Simulation summary

Compound	Space group	System	Functional	Remark	Result
YCo4Sn6	I-42m	-	DFT-HSE06	-	density of electronic states g(E) within roughly 0.4 eV on either side of the Fermi level 0.408 states/eV per atom
Mg2Sc3Ni2	-	(110) film, about 11 Å thick (on the ordered crystal's own axes), with In for the outermost Mg	DFT-HSE06	-	calculated band-gap energy 0.00 eV
hexagonal ZrTiCSe	P6₃mc, No. 186	neutral Ti on the Zr site, 32-atom cell	PBEsol+DMFT	-	largest long-lived d-shell local moment in the paramagnetic state 0.087 Bohr magnetons; maximum equal-time d-shell moment 1.560 Bohr magnetons
monoclinic Gd₆AsO₈	Cm, No. 8	far pair	DFT-r2SCAN	-	total magnetic moment per cell 84 Bohr magnetons; maximum site-projected spin moment 6.921 Bohr magnetons
orthorhombic Nb-Ru compound NbRu₅	Cmmm, No. 65	(100)-oriented surface, 3.8 Å film	DFT-r2SCAN	-	surface energy per unit area 2.95 J m⁻²
Zr2V3Ir	P63/mmc	neutral Zr vacancy, 36-atom cell	r2SCAN+D3(BJ)	-	density of electronic states g(E) within roughly 0.4 eV on either side of the Fermi level 1.074 states/eV per atom
monoclinic ordered Hf₀.₅Zr₁.₅Co₂Zn	C2, No. 5	-	WC	doubtful: it includes the strain energy of another functional's geometry	energy relative to the composition-weighted average of Hf₂Co₂Zn and Zr₂Co₂Zn in their Immm forms 0.531 meV atom⁻¹
tetragonal Ti₂VCN₂	I4mm, No. 107	substitutional B impurity at the C site, 1 in 5	PBEsol+U	-	density of electronic states g(E) within roughly 0.4 eV on either side of the Fermi level 0.465 states/eV per atom